Calculated properties

[r²SCAN+rVV10//rev-vdW-DF2] CH3CH2CHC* → CH3CHCHC* + H* on Ni/Si-terminated NiSi(111) (remark: not checked against measurements): reaction energy E_rxn, non-interacting separate adsorbates = -0.01 eV
[RPBE//rev-vdW-DF2] decomposition of surface-bound AlH3Cl to surface-bound AlH2Cl and hydrogen adatom on Ir(111) (remark: this method puts whole depositions too far uphill; a bond is so stretched that an adsorbate may be little more than its pieces): reaction energy E_rxn, non-interacting separate adsorbates = 0.02 eV
[r²SCAN+rVV10//rev-vdW-DF2] decomposition of adsorbed Mo(OH)Cl4 to adsorbed MoCl4 and adsorbed OH on the Mo(111) surface (remark: this method puts whole depositions too far uphill): reaction energy E_rxn, non-interacting separate adsorbates = 0.23 eV
[rev-vdW-DF2//r²SCAN+rVV10] amorphous SiO2 with 4.1 OH per 100 Å² of surface, reaction O-H* + HfCp2Cl2 → O-Hf(C5H5)2Cl* + HCl (HfCp2Cl2 = dichlorobis(cyclopentadienyl)hafnium), 1.45 nm² cell (remark: not checked against measurements; one patch of a glass that a learned potential made; the slab has a lower form): E(adsorbed products) − E(separated reactants) = -0.41 eV, energy of the separated products relative to the separated reactants = -0.16 eV, desorption energy E_des of the gas-phase product = 0.26 eV